[HSE06@PBE] ordered Ge0.5Si0.5C(11-20) surface in #160, H-passivated thin film, t = 4.7 Å: electron affinity (EA) = 1.81 eV
[PET-MAD-S 1.6 (machine-learned potential)] ZrHf5C6 in #12: atomic volume = 12.6 Å³ per atom
[PBE+D3] MgSbSe3 in #148, two-dimensional structure, layer number N = 1: ionization energy = 5.97 eV
[PBE] ordered PbSe0.6Te0.4(110) surface in #12, 8.3 Å thick layer: ionization energy = 4.65 eV
[LDA] MnP-type PdGe(010) surface in #62, 3.6 Å thick layer: electron work function = 4.98 eV
[LDA] MoSi3C4 in P3m1 (remark: doubtful: the average over energy may be far from the value at the Fermi level itself, and can even change the other way): electronic density of states near the Fermi level (within about 0.4 eV) = 0.308 states/eV per atom
[PBE] Ni2GeSi in P21/m, (001) surface, 17.0 Å film (remark: doubtful: it includes the strain energy of another functional's geometry): surface formation energy = 1.30 J/m²
[RPBE] rock-salt ZnO in Fm-3m: maximum zone-centre vibrational frequency of the computational cell = 445.5 cm^-1
[LDA (VWN)] Cu2ZrP2(0001) surface in #164, 12.2 Å thick layer (remark: doubtful: it includes the strain energy of another functional's geometry): surface formation energy = 0.88 J/m²
[TASK] Li3CrO4 in #31, fluorine-on-oxygen substitution (site 2 of 3), dopant: F, 6.25%: highest spin moment of any atom = 1.939 Bohr magnetons
[PBEsol] Au2O3(010) surface in #43, 6.4 Å thick layer (remark: doubtful: the gap is so narrow that the bands may be crossed or inverted): calculated band gap = 0.12 eV
[PBEsol] TaNb2VP4 in #8: calculated density = 7.549 g/cm3, mean nearest-neighbour (NN) spacing = 2.447 Å, a-axis lattice constant = 11.57 Å, b lattice parameter = 3.290 Å, unit-cell parameter c = 6.525 Å, lattice parameter β (conventional cell) = 106.3 °
[LDA] ordered W0.5Mo0.5GeSi, (100) thin film, about 8 Å thick, orientation given in the ordered crystal's axes, with vanadium in place of the outermost germanium: magnetic moment per atom = 0.13 μB/atom
[PBE0@PBE] ordered Cs0.5K0.5Br, (11-20) thin film, thickness ≈ 7 Å: electron affinity (EA) = 1.02 eV
[PET-OMAD-S (machine-learned potential)] defect chalcopyrite CdGa2Se4 in I-4: ΔEf = -0.59 eV per atom
[PBE] ZrW2 in #141, neutral tungsten on the zirconium site, (001) biaxial strain ε = -2.4%, 24-atom cell, W-rich limit: E_form = 1.14 eV